Calculated properties

- sphalerite (ZnS), sulfur divacancy (VS–VS), lowest formation energy configuration for each q: HSE (remark: not checked against measurements) transition level above the valence band top at a hydrostatic volume change of +1.5% (0/-2) 2.971 eV, transition level above the valence band top at +1% strain under uniaxial stress along [110] in the most favourable orientation (0/-2) 2.909 eV